Computed values

r2SCAN predicts that Cu3Au-type HfRh3 has a mean phonon frequency (Hf) of 118 cm-1 and a mean phonon frequency (Rh) of 164 cm-1. r²SCAN+rVV10 predicts that Cd2Sn2SbAs3 [C2] has a mean phonon frequency (Cd) of 98 cm-1, a mean phonon frequency (Sn) of 131 cm-1, a mean phonon frequency (Sb) of 124 cm-1 and a mean phonon frequency (As) of 165 cm-1. r2SCAN predicts that Ir3 V1 [Pm-3m, #221] has a mean phonon frequency (V) of 210 cm-1 and a mean phonon frequency (Ir) of 144 cm-1. r2SCAN predicts that Co8RhS8 [Fm-3m] has a mean phonon frequency (Co) of 242 cm-1, a mean phonon frequency (Rh) of 170 cm-1 and a mean phonon frequency (S) of 335 cm-1.